Calculated properties

1. La₃Rh₄Ge₄ (I-43m, no. 217): r²SCAN ΔEf -0.89 eV atom⁻¹
2. cementite-type Fe₃B: r²SCAN average QTAIM charge of Fe 0.25 e, average QTAIM charge of B -0.75 e
3. Ca3Pd4Sn4 (Immm): r²SCAN average QTAIM charge of Ca 1.42 e, average QTAIM charge of Pd -0.86 e, average QTAIM charge of Sn -0.21 e
4. Ca₅MgS₆ (C2/m, no. 12): r²SCAN G-modulus 43.4 GPa, elastic modulus 106 GPa, Poisson coefficient 0.22, D_calc 2.60 g cm⁻³, modulus of hydrostatic compression 63.4 GPa, universal elastic anisotropy index 0.13